At the r²SCAN level, Ca2Au4SnGe3 (space group P-4m2) shows an interband ε2 (3 eV) of 13 and an interband ε2 (5 eV) of 6.1.